Simulation summary

1. MgAg4Ga3 [C2/m]: r²SCAN PDOS(E_F) of silver 4d orbitals per eV per atom of Ag 0.052, PDOS(E_F) of gallium 4s orbitals per eV per atom of Ga 0.10, PDOS(E_F) of gallium 4p orbitals per eV per atom of Ga 0.38
2. Pd4Hf3P4 [Pm, #6]: r²SCAN N(E_F) including spin-orbit coupling 0.09 per eV per atom
3. InZr4Te8 [R-3m]: r²SCAN+rVV10 400–700 nm absorption cross section per volume of a sphere in water in the small-particle limit 16 μm²/μm³, 700–1350 nm absorption cross section per volume of a sphere in water in the small-particle limit 5.5 μm²/μm³
4. NbMoB [Cmcm]: r²SCAN NN B–B separation 1.88 Å, nearest-neighbour bond length d(Nb–B) 2.40 Å, nearest-neighbour bond length d(Mo–B) 2.50 Å
5. Co3Ge7 [Im-3m, #229]: r²SCAN main component V_zz of the EFG tensor at Co -1.14 ×10²¹ V/m², η of the EFG at Co 0.00, size of the Co NMR quadrupolar coupling C_Q 11.6 MHz, highest ν_NQR(Co) 2.49 MHz
6. ZnGa12Al7 [R-3]: r²SCAN resistivity × MFP, worst axis 11.6 ×10⁻¹⁶ Ω m²
7. NbVTe4 [P2/m]: r²SCAN+rVV10 C11 84.6 GPa, C12 18.5 GPa, C13 12.5 GPa, C22 91.9 GPa, C23 12.7 GPa, C33 40.1 GPa
8. HgBa4I5 [Immm, #71]: HSE theoretical VBM–CBM gap 0.51 eV
9. Al4Au3RhLa2 [P-4m2, #115]: r²SCAN (remark: metallic, and in good metals electrons carry most of the heat) Pugh's ductility index (B/G) 2.99, longitudinal wave speed c_L 4.17 km s⁻¹, transverse elastic wave velocity v_t 2.01 km s⁻¹, v_m 2.26 km s⁻¹, Θ_D 246 K, κ_L,min 0.61 W m⁻¹ K⁻¹
10. RhBiGeO6 [P-31c, #163]: r²SCAN magnetic moment per atom 0.00 μB per atom
11. Ga2Au2Y [P4/nmm, #129]: r²SCAN free-carrier plasma energy without interband screening 5.71 eV, lowest of the three principal unscreened plasma energies 5.35 eV, lowest plasmon energy 11.79 eV, localised surface plasmon Q factor (−ε_1/ε_2) for 633 nm light 0.43, solar absorptance of an opaque sample 37 %, visible light transmission (VLT) through a 10 nm film 31 %
12. C14H18Br2N2 [P1, #1]: r²SCAN+rVV10 n(Br 4p) per atom summed over filled states 5.7, mean energy of the filled bromine 4p states measured from the valence band edge -0.27 eV